According to DFT (r2SCAN), baddeleyite titanium(IV) oxide has a m_e* of 3.70 m₀. Measurements on TiO2 (anatase, I41/amd) find an electron mass of 1 m_e (smallest effective mass, slightly oxygen-deficient).